## NaBaIn2GaP4 in P-42m, no. 111, -1.5% uniaxial strain along [001]
GGA-PBE results
strain energy: 0.693 meV/atom
applied uniaxial stress (σ > 0 for tension): -0.478 GPa

## SrBa2F6 in P-3m1, no. 164, +3.38% shear strain between [0001] and [11-20]
rev-vdW-DF2 results
remark: doubtful: it includes the strain energy of another functional's geometry
strain energy: 1.894 meV/atom

## SnSi3 in P-4m2, no. 115, -1% biaxial strain in the (110) plane
SevenNet-0 (machine-learned potential) results
strain energy: 1.513 meV/atom
mean in-plane stress (negative in compression): -1.053 GPa

## SiGe in P3m1, no. 156, +2.25% shear strain between [1-100] and [0001]
GFN1-xTB (tight binding) results
strain energy: 1.192 meV/atom
shear stress σs: 0.727 GPa

## TaSiC2 in P6_3mc, no. 186, +3.6% shear strain between [1-100] and [11-20]
MACE-MPA-0 (machine-learned potential) results
strain energy: 3.799 meV/atom
shear stress σs: 2.694 GPa

## SiGeO4 in Cmmm, no. 65, -2.25% biaxial strain in the (001) plane, other dimensions held
PET-MAD-S 1.6+D3(BJ) (machine-learned potential) results
strain energy: 16.77 meV/atom
mean in-plane stress (negative in compression): -15.06 GPa

## CdZn3Se2Te2 in Pm, no. 6, +2.4% biaxial strain in the (001) plane
SevenNet-0 (machine-learned potential) results
strain energy: 6.886 meV/atom
mean in-plane stress (negative in compression): 1.622 GPa

## Cr2HfTiN4 in P2/m, +3.6% shear strain between [100] and [010]
PET-OMat-S (machine-learned potential) results
strain energy: 5.184 meV/atom
shear stress σs: 4.698 GPa

## InGa2Bi3 in I-4m2, +1% biaxial strain in the (001) plane
PET-OMAD-S (machine-learned potential) results
strain energy: 0.892 meV/atom
mean in-plane stress (negative in compression): 0.423 GPa

## WCrO4 in P-421m, +3% biaxial strain in the (110) plane, other dimensions held
PET-OMat-S (machine-learned potential) results
remark: doubtful: it relaxed to a cell whose proportions differ from the given one's by over 8%
strain energy: 31.72 meV/atom
mean in-plane stress (negative in compression): 13.94 GPa

## Hf2SnGeO8 in Immm, no. 71, +1.2% uniaxial strain along [100]
GGA-PBEsol results
strain energy: 1.754 meV/atom
applied uniaxial stress (σ > 0 for tension): 4.169 GPa

## La8N4S3Se3 in Pm, no. 6, -0.75% biaxial strain in the (001) plane
CHGNet 0.3.0 (machine-learned potential) results
strain energy: 0.629 meV/atom
mean in-plane stress (negative in compression): -0.492 GPa

## TaIrAl2 in I-4m2, no. 119, -1.2% uniaxial strain along [110]
GGA-PBE results
remark: doubtful: it includes the strain energy of another functional's geometry
strain energy: 4.166 meV/atom

## HfMoP2 in Imm2, no. 44, -0.8% uniaxial strain along [001]
SevenNet-0 (machine-learned potential) results
remark: doubtful: it relaxed to a cell whose proportions differ from the given one's by over 8%
strain energy: 0.421 meV/atom
applied uniaxial stress (σ > 0 for tension): -1.009 GPa

## CaOsO3 in I4/mcm, no. 140, +1.5% uniaxial strain along [110]
PET-MAD-S 1.6 (machine-learned potential) results
strain energy: 1.485 meV/atom
applied uniaxial stress (σ > 0 for tension): 2.677 GPa

## InGaSSe in P3m1, no. 156, +3.6% biaxial strain in the (0001) plane, other dimensions held
PBE+D3(BJ) results
strain energy: 19.48 meV/atom
mean in-plane stress (negative in compression): 3.157 GPa

## Nb3Te4 in P6_3/m, no. 176, -2% uniaxial strain along [1-100]
SevenNet-0 (machine-learned potential) results
strain energy: 1.878 meV/atom
applied uniaxial stress (σ > 0 for tension): -1.128 GPa

## BaSrTi2O6 in Fm-3m, no. 225, +1% biaxial strain in the (111) plane
rigid-ion Morse (force field) results
strain energy: 2.862 meV/atom
mean in-plane stress (negative in compression): 3.616 GPa

## Ag in Fm-3m, +3.6% uniaxial strain along [110]
DFT-LDA results
remark: doubtful
strain energy: 5.701 meV/atom

## B6P in R-3m, no. 166, +2% biaxial strain in the (10-10) plane, other dimensions held
GGA-PBEsol results
strain energy: 10.73 meV/atom
mean in-plane stress (negative in compression): 9.578 GPa

## MnP-type NiSi in Pnma, +2.4% biaxial strain in the (001) plane
MACE-MPA-0 (machine-learned potential) results
strain energy: 10.07 meV/atom
mean in-plane stress (negative in compression): 5.316 GPa

## GeSi2O6 in C2, no. 5, -2.25% biaxial strain in the (100) plane
rigid-ion Morse (force field) results
strain energy: 2.981 meV/atom
mean in-plane stress (negative in compression): -1.618 GPa

## Zn2STe in P-4m2, no. 115, -3% biaxial strain in the (001) plane
GGA-PBEsol results
strain energy: 11.97 meV/atom
mean in-plane stress (negative in compression): -2.631 GPa

## HfZrO4 in Pc, no. 7, -1.6% biaxial strain in the (001) plane
PET-OMAD-S (machine-learned potential) results
strain energy: 6.905 meV/atom
mean in-plane stress (negative in compression): -6.097 GPa

## W2PtNi in Pmmm, no. 47, +1.5% biaxial strain in the (001) plane
GGA-PBEsol results
remark: doubtful
strain energy: 12.10 meV/atom

## Sn3Ge3N8 in R3, +0.8% biaxial strain in the (0001) plane
GGA-PBE results
strain energy: 1.201 meV/atom
mean in-plane stress (negative in compression): 2.008 GPa

## SrTiO3 in Amm2, no. 38, +1% biaxial strain in the (010) plane
GGA-PBE results
strain energy: 2.092 meV/atom
mean in-plane stress (negative in compression): 2.943 GPa

## Ti4Si3Ge in P2/m, no. 10, +2.4% biaxial strain in the (001) plane
PET-OMat-S (machine-learned potential) results
strain energy: 7.653 meV/atom
mean in-plane stress (negative in compression): 3.244 GPa

## Fe3Co3Mg2C2 in P4mm, no. 99, -0.5% uniaxial strain along [110]
SevenNet-0 (machine-learned potential) results
strain energy: 0.125 meV/atom
applied uniaxial stress (σ > 0 for tension): -0.734 GPa

## ZrCl, freestanding sheet, -0.8% biaxial strain in its plane
PET-OMAD-S (machine-learned potential) results
strain energy: 1.124 meV/atom
avg. in-plane σ2D (tension > 0): -0.896 N/m

## GeS, freestanding sheet, -2.4% biaxial strain in its plane
PET-MAD-S 1.6 (machine-learned potential) results
strain energy: 7.672 meV/atom
avg. in-plane σ2D (tension > 0): -1.339 N/m

## CdZnSeS in Pmm2, no. 25, -1% biaxial strain in the (001) plane
Stillinger-Weber (force field) results
strain energy: 1.633 meV/atom
mean in-plane stress (negative in compression): -1.103 GPa